First-principles data

When Cu_{i} in Nb2N (P-31m) is calculated with DFT-r2SCAN (remark: not checked against measurements), the solution energy of Cu relative to bulk Cu is 4.05 eV.

When an ordered monolayer of the silanetriol C10H7F17O3Si (O-H* + R-Si(OH)3 → O-Si(OH)2R* + H2O, R = 1H,1H,2H,2H-perfluorodecyl) on β-Si3N4(0001) (6.0 OH/nm², 6.0 NH/nm²) (grafting density 2 molecules/nm², 1 per simulation cell) is calculated with rev-vdW-DF2 (remark: not checked against measurements; the silanes aren't cross-linked), the reaction energy per molecule relative to the uncoated surface and gas-phase molecules (negative = favorable) is -1.21 eV and the energy change per unit area on reaction of the gas with the uncoated surface (negative if energy is released) is -2.4 eV/nm².

We ran DFT-r2SCAN on interstitial H near the interface of GeO2 on Ge(001) (2.4 Å into the amorphous GeO2 from interface 1, bonded to 1 O at charge +1, bonded to 1 O at charge -1, Fermi level at the VBM of Ge, against H2 molecules) (remark: one site in one model; its depth differs with its charge; not checked against measurements) and found that its formation energy (q = +1) is 0.06 eV.

We ran ωB97M-V//ωB97X-D3(BJ) on Cl-atom loss on electron ionization of gaseous CF2ClBr (products: CF2Br⁺ + Cl + 2 e⁻) and found that its thermochemical threshold at 0 K is 11.75 eV.